La4ZnCd2HgSi4 (C2), at 6 GPa by r2SCAN meta-GGA => mean density of states in a window of roughly ±0.4 eV centred on E_F 0.546 states/eV per atom
YBa₂SrTe₄ (P2/m, monoclinic) by MACE-MPA-0 (machine-learned potential) => atomic volume 38.0 Å³ per atom
C₂H₆N₄Se₂ (P2₁/c, monoclinic), +0.5% biaxial strain parallel to (001) by HSE06+D3(BJ) => theoretical direct gap E_g,dir 2.129 eV, directional harmonic mean hole mass ⟨1/m_h*⟩⁻¹ 1.288 mₑ, strain energy 0.062 meV per atom, direction-averaged in-plane stress σ_ip (positive for tension) 0.107 GPa
In₇Te (Fm3̄m, cubic) by vdW-DF3-opt1 (remark: doubtful: the k-mesh, or the interpolation on it, may be too coarse) => mean density of states in a window of roughly ±0.2 eV centred on E_F 0.377 states/eV per atom
NiPt₄RuSi₄ (Amm2, orthorhombic), +0.5% axial strain in the [100] direction by HSE06 hybrid DFT => mean density of states in a window of roughly ±0.2 eV centred on E_F 0.345 states/eV per atom
Pd2NiSn4 (R-3m), +4.5% uniaxial strain along [1-100] by r2SCAN meta-GGA (remark: doubtful: the k-mesh, or the interpolation on it, may be too coarse) => unit-cell parameter c 27.43 Å, shortest Pd–neighbor distance in the first coordination shell 2.588 Å, longest center-to-vertex distance in the Pd coordination polyhedron 2.896 Å
CuW₂Ti (P4mm, tetragonal) by PET-MAD-S 1.6 (machine-learned potential) => lowest optical phonon frequency at Γ (imaginary shown as negative) 129.5 1/cm
Al₂Ga₃P₄Sb (R3m, rhombohedral), -2.25% biaxial strain parallel to (112̄0) by TASK => threshold energy for strong absorption (10 per micrometer) 3.150 eV, R(589 nm) 26.07 %, refractive index n (λ = 589 nm) 3.086, extinction coefficient k at 589 nm 0.018, refractive index n (λ = 193 nm) 2.055, extinction coefficient k at 193 nm 2.914
Al₁₀WTa (P312, trigonal) by DFT (PBEsol) => formation energy per atom -0.17 eV/atom
TaB (Fm3̄m, cubic) by MS1 => mean density of states in a window of roughly ±0.2 eV centred on E_F 0.176 states/eV per atom, mean Fermi speed 6.483 10⁵ m/s
Al₂Ga₂BAs₅ (P1, triclinic), P1 ordering, 63% unlike pairs by HSE06 hybrid DFT => formation energy per atom -0.37 eV/atom
InPd₂Hf (P4/mmm, tetragonal), -0.8% biaxial strain parallel to (001) by r2SCAN meta-GGA => mean density of states in a window of roughly ±0.2 eV centred on E_F 0.459 states/eV per atom, mean Fermi speed 4.535 10⁵ m/s, strain energy 1.447 meV per atom, direction-averaged in-plane stress σ_ip (positive for tension) -1.442 GPa
Cu₂MgF₁₂ (P4̄m2, tetragonal), P = 0.5 GPa by rev-vdW-DF2 (remark: doubtful: the gap is so narrow that the bands may be inverted) => directional harmonic mean hole mass ⟨1/m_h*⟩⁻¹ 2.107 mₑ
In₄SbAs₃Si₄S₄ (R3m, rhombohedral) by r2SCAN meta-GGA => theoretical band gap E_g 0.00 eV
ZnSnHgSe₃ (P3m1, trigonal) by rMS-RPBEl => mean density of states in a window of roughly ±0.2 eV centred on E_F 0.228 states/eV per atom
Zn₂TlNaP₂ (P3̄m1, trigonal) by DFT (PBEsol) => elastic stiffness constant C13 18.47 GPa, elastic stiffness constant C33 47.41 GPa, elastic stiffness constant C44 17.73 GPa, VRH Poisson's ratio 0.251, longitudinal sound speed in the polycrystalline material 3.930 km s⁻¹, polycrystalline transverse sound velocity 2.267 km s⁻¹